ferroelectric LiTaO3 (R3c) by PBE → lowest optical phonon at the zone centre (negative if imaginary) 134.0 cm⁻¹
TiSiC2 (P6_3mc) by SevenNet-l3i5+D3(BJ) (machine-learned potential) → lowest optical phonon at the zone centre (negative if imaginary) 71.01 cm⁻¹
BiVC2 (R3m) by MACE-MPA-0+D3(BJ) (machine-learned potential) → lowest optical phonon at the zone centre (negative if imaginary) 50.86 cm⁻¹
CoNiCu (I4mm) by PBEsol → lowest optical phonon at the zone centre (negative if imaginary) 166.7 cm⁻¹
W2MoReS8 (P3m1) by GFN1-xTB (tight binding) (remark: doubtful: it relaxed to a cell whose proportions differ from the given one's by over 8%) → lowest optical phonon at the zone centre (negative if imaginary) 12.82 cm⁻¹
Pd5Hg (P3m1) by PET-OMAD-S (machine-learned potential) → lowest optical phonon at the zone centre (negative if imaginary) 20.30 cm⁻¹
IrPtSi2 (Pmn2_1) by SevenNet-0 (machine-learned potential) → lowest optical phonon at the zone centre (negative if imaginary) 34.34 cm⁻¹
Cd5SeTe4 (R3m) by MACE-MPA-0 (machine-learned potential) → lowest optical phonon at the zone centre (negative if imaginary) 19.76 cm⁻¹
CaPb3I8, sheet, +3% biaxial strain in its plane by PBE → lowest optical phonon at the zone centre (negative if imaginary) 21.27 cm⁻¹
MnCo3 (P2/m) by MEAM (force field) → lowest optical phonon at the zone centre (negative if imaginary) -40.60 cm⁻¹
Hg5S3Se2 (R-3m) by MACE-MPA-0 (machine-learned potential) → lowest optical phonon at the zone centre (negative if imaginary) -127.1 cm⁻¹
KLaHf2O6 (Pmm2) by MACE-MPA-0+D3(BJ) (machine-learned potential) → lowest optical phonon at the zone centre (negative if imaginary) 39.63 cm⁻¹
B2NP (P-6m2) by LDA → lowest optical phonon at the zone centre (negative if imaginary) -299.6 cm⁻¹
Ga2Al2P3Sb (Pm) by MACE-MPA-0 (machine-learned potential) → lowest optical phonon at the zone centre (negative if imaginary) 69.95 cm⁻¹
hcp ruthenium by PW91 → lowest optical phonon at the zone centre (negative if imaginary) 189.1 cm⁻¹
Fe3Pt3Pd2Ni4 (Pmm2) by PET-OMat-S (machine-learned potential) → lowest optical phonon at the zone centre (negative if imaginary) 72.57 cm⁻¹
CdTiO2Se (P4/mmm) by MACE-MPA-0 (machine-learned potential) → lowest optical phonon at the zone centre (negative if imaginary) -238.4 cm⁻¹
AgCrTe2 (P-3m1) by PET-OMat-S (machine-learned potential) → lowest optical phonon at the zone centre (negative if imaginary) 58.12 cm⁻¹
TiSSe (P3m1) by PBE+D3(BJ) → lowest optical phonon at the zone centre (negative if imaginary) 133.4 cm⁻¹
wurtzite ZnS (P63mc), -0.8% biaxial strain in the (0001) plane by PBEsol → lowest optical phonon at the zone centre (negative if imaginary) 69.62 cm⁻¹, mean electronic relative permittivity 5.997; vs experiment: unstrained ZnS (phase not stated): electronic permittivity = 5.13 (single crystal, square of refractive index extrapolated to long wavelength, prism refraction)
MnFe (P4/mmm) by PBE (remark: doubtful) → lowest optical phonon at the zone centre (negative if imaginary) 163.7 cm⁻¹
GeSi3 (P21/m) by GFN1-xTB (tight binding) → lowest optical phonon at the zone centre (negative if imaginary) 62.38 cm⁻¹
InGaAlSb3 (P3m1), +1.5% biaxial strain in the (0001) plane by PET-OMat-S (machine-learned potential) → lowest optical phonon at the zone centre (negative if imaginary) 32.32 cm⁻¹
fluorite-type strontium fluoride, +1% biaxial strain in the (110) plane by PBEsol → lowest optical phonon at the zone centre (negative if imaginary) 199.5 cm⁻¹, mean electronic relative permittivity 2.279; vs experiment: unstrained SrF2 (fluorite, Fm-3m): electronic permittivity = 2.07 (80 K)